First-principles data

* Pt3SrSe4 (space group Pm-3n): HSE06 theoretical band gap 0.00 eV
* Bi2AgSbO6 (space group R-3m): r2SCAN+rVV10 theoretical band gap 2.18 eV
* ScAs3Se6 (space group P-1): r2SCAN+rVV10 theoretical band gap 1.12 eV
* Cu3Cr2F17 (space group P2/c): r2SCAN+U+rVV10 theoretical band gap 0.64 eV
* AlCuBa4Sb4 (space group I222): HSE06 with spin-orbit coupling theoretical band gap 0.62 eV
* Y2Cu2O5 (space group P21/m): r2SCAN+U theoretical band gap 1.12 eV
* WTi2Al3La4Ba2O18 (space group P-3): HSE06 theoretical band gap 1.22 eV
* Y4MnFe3O12 (space group P21/c): HSE06 theoretical band gap 2.34 eV
* BiKTe (space group R-3m): optB86b-vdW theoretical band gap 0.00 eV
* Zr3HfC2 (space group R3m): r2SCAN theoretical band gap 0.00 eV
* CrY3N5 (space group Pnma), spin-restricted: r2SCAN theoretical band gap 0.79 eV
* MnLiF4 (space group P21/c): HSE06 theoretical band gap 4.23 eV
* SiBAsO6 (space group P1): r2SCAN+rVV10 theoretical band gap 4.89 eV
* Al4Be15O21 (space group P31m): HSE06 theoretical band gap 8.87 eV
* TiTa3WB5O20 (space group Imm2): HSE06 theoretical band gap 3.86 eV
* BaCsSi2NH6F22 (space group P1), start: HSE06: GW (G0W0 from HSE06) theoretical band gap 11.32 eV
* Mn3SiSe5 (space group P21): r2SCAN+rVV10 theoretical band gap 1.27 eV
* Ni2Ba2O5 (space group I41/amd): r2SCAN theoretical band gap 1.12 eV
* Fe2BaO4 (space group Cmc21): HSE06 theoretical band gap 4.69 eV
* Al2Cs26P6Te7 (space group P-3): HSE06 theoretical band gap 1.26 eV
* LaNa5O4 (space group Pmmn): r2SCAN0 theoretical band gap 4.39 eV
* LuThO3F (space group R-3m): DD-r2SCANH with spin-orbit coupling theoretical band gap 7.44 eV
* ZnCo4 (space group I4/m): r2SCAN theoretical band gap 0.00 eV
* CdSb2 (space group Pna21), no spin: r2SCAN+rVV10 theoretical band gap 0.91 eV
* garnet-type Ca3Ge3V2O12: HSE06 theoretical band gap 3.25 eV
* NbGdSiN4 (space group C2/c): r2SCAN theoretical band gap 2.36 eV
* TaRuO5 (space group Cc): r2SCAN+rVV10 theoretical band gap 0.59 eV
* SnNiLa2S6 (space group P21/c): r2SCAN+rVV10 theoretical band gap 0.88 eV
* Ti2Li3KF12 (space group P312), start: r²SCAN: GW (G0W0 from r2SCAN) theoretical band gap 9.89 eV
* RuCo4La (space group Cmmm): r2SCAN theoretical band gap 0.00 eV
* NiNb2F12 (space group R-3): r2SCAN+U+rVV10 theoretical band gap 4.79 eV
* GaLaSr2S5 (space group Pna21): r2SCAN theoretical band gap 2.76 eV